DFT results

Within rev-vdW-DF2, the band of the skeletal bend at C bonded to Mo and O (mixed with the skeletal bend at Mo bonded to five C and O; torsion of OH bonded to Si; the 4th highest in wavenumber of 4 such; one mode per cell) at the reacting site after the step Mo(CO)6 → Mo(CO)5* + CO on α-cristobalite SiO2(101) with 4.9 single silanols per nm² (1.6 nm² cell) (remark: not checked against measurements; the product may have lower forms; less sure, as it couples to atoms that were held) is found to have an IIR per cell (E ⊥ surface) of 19 km/mol.